Compound	Symmetry	Functional	Remark	Mean electron mass [electron masses]
Pb2CaMoO6	C2/m	HISS	-	0.80
RbVOBr2Cl2	C2	r2SCAN	doubtful	3.10
In4SrBaO8	P-31m, #162	r2SCAN	-	0.30
K2CdGeSe4	I-4	PBEsol	-	0.26
Cu2BaGeS3Se	P1, #1	r²SCAN+D3(BJ)	-	0.44
Cu2CaCl4	P-42m	r²SCAN+D3(BJ)	-	0.39
Sb3ScSe2S2Te2	Cm	LDA	-	0.24
CuBeAs	R-3m, #166	r2SCAN	-	0.40
HgCdC4N4Se2S2	C2, #5	AM05	-	1.29
Li2SnGeS4	I-42m	PBEsol	-	0.28
CuSr2LiO4	P4/mmm, #123	PBEsol	doubtful: the gap is so narrow that the bands may be inverted	1.26
MgZnSe2	R3m	PBEsol	-	0.12
NaK3Te4O10	Pm, #6	r²SCAN+D3(BJ)	-	1.20
AlZn2CuTe4	I-42m, #121	r2SCAN	-	0.13
ZrSrF6	Fm-3m, #225	TASK	doubtful	4.94
Zn2SiO4	I-42m	TM	-	0.34
Tl2MoO2S2	C2/c	PBEsol	-	1.45
Cd3Zn3Se2Te4	P3m1, #156	TASK	-	0.17
Co4NbTa3Si4	P-43m, #215	r2SCAN	-	0.27
Bi2Mg4AsPO12	Amm2, #38	PBEsol	-	0.78
Zn2CdMg2O5	R3m, #160	BEEF-vdW	-	0.22
In3Na3Se2S4	C2/m, #12	r²SCAN+rVV10	doubtful	0.49
K2PtSb2	Cmcm	r2SCAN	-	0.17
Pd2SiGeS8	P-1	rVV10	doubtful	0.46